First-principles data

CdZn3S3Se (space group Amm2), neutral S vacancy (next to 1 Cd and 3 Zn), 32-atom cell | r2SCAN | mean outward displacement of first-shell atoms from the defect site -0.141 Å | largest displacement of a host atom 0.948 Å
YHf2Rh3 (space group P4/mmm), neutral Rh vacancy (13-fold site), 24-atom cell | r2SCAN | mean outward displacement of first-shell atoms from the defect site -0.010 Å | largest displacement of a host atom 0.097 Å
monoclinic Cs<sub>4</sub>HClBr<sub>2</sub> (space group P2/m, monoclinic), neutral Br antisite on the Cl site, 32-atom cell | HSE06 | mean outward displacement of first-shell atoms from the defect site 0.074 Å | largest displacement of a host atom 0.080 Å
tetragonal La<sub>3</sub>Ni<sub>2</sub>N<sub>3</sub>P<sub>2</sub> (space group I4/mmm, tetragonal), neutral N vacancy (next to 6 La), 50-atom cell | r2SCAN | mean outward displacement of first-shell atoms from the defect site 0.160 Å | largest displacement of a host atom 0.180 Å
Au3Cu5Sn8 (space group P-3m1), neutral Sn vacancy (site 4 of 4), 48-atom cell | r2SCAN | mean outward displacement of first-shell atoms from the defect site -0.010 Å | largest displacement of a host atom 0.076 Å
tetragonal intermetallic WPd<sub>12</sub>In<sub>3</sub> (space group P4/mmm, tetragonal), neutral Pd vacancy (site 5 of 5), 32-atom cell | r2SCAN | mean outward displacement of first-shell atoms from the defect site -0.030 Å | largest displacement of a host atom 0.101 Å
tetragonal LaLuCu<sub>2</sub>O<sub>2</sub>Se<sub>2</sub> (space group P4mm, tetragonal), neutral La vacancy, 32-atom cell | r2SCAN | mean outward displacement of first-shell atoms from the defect site 0.140 Å | largest displacement of a host atom 0.140 Å
rhombohedral calcium magnesium selenide Ca<sub>4</sub>MgSe<sub>5</sub> (space group R-3m, rhombohedral), neutral Se vacancy (site 3 of 3), 40-atom cell | HSE06 | mean outward displacement of first-shell atoms from the defect site -0.039 Å | largest displacement of a host atom 0.045 Å